DFT results

We ran PET-OMat-S (machine-learned potential) on Mo5Hf (space group P4/mmm) and found that its atomic volume is 17 Å^3/atom.